{"compound": "zirconium molybdenum sulfide (ZrMo₂S₈)", "space_group": "P-3m1", "method": "PET-OMAD-S+D3(BJ) (machine-learned potential)", "lowest optical phonon at the zone centre (negative if imaginary) [cm⁻¹]": 33.52}